| Crystal | Theory | Shortest adsorbate-to-substrate I–Al bond distance [angstrom] | Length of the longest Al-C bond within the adsorbed species [angstrom] | Maximum C–C bond distance in the adsorbate [angstrom] | Al–I bond length in the adsorbate [angstrom] |
|---|---|---|---|---|---|
| adsorbed Al(C2H5)3I on the Al-terminated ZrAl3(110) slab in the D0₂₃ structure | rev-vdW-DF2 | 2.87 | 1.99 | 1.54 | 3.00 |